Computed values

antiperovskite Mn3CuN in Pm-3m, double counting: fixed, bands: r2scan, kelvin: 600
functional: r2SCAN+DMFT at 600 K with a fixed double counting, paramagnetic, with an assumed rate for phonons
DMFT resistivity at 600 K: 222 μΩ·cm
thermopower S (DMFT, PM phase, 600 K): -1 μV/K

Fe2TaSi in Fm-3m, double counting: fixed, bands: r2scan, kelvin: 600
functional: r2SCAN+DMFT at 600 K with a fixed double counting, paramagnetic, with an assumed rate for phonons
DMFT resistivity at 600 K: 257 μΩ·cm

B2 FeCo in Pm3̄m, double counting: fixed, bands: r2scan, kelvin: 600
functional: r2SCAN+DMFT at 600 K with a fixed double counting, paramagnetic, with an assumed rate for phonons
DMFT resistivity at 600 K: 83 μΩ·cm
thermoelectric power calculated within DMFT at 600 K: -4 μV/K

Mn₂Fe₂AsS in Cmcm, double counting: fixed, bands: r2scan, kelvin: 600
functional: r2SCAN+DMFT at 600 K with a fixed double counting, paramagnetic, with an assumed rate for phonons
DMFT resistivity at 600 K: 247 μΩ·cm
thermopower S (DMFT, PM phase, 600 K): -14 μV/K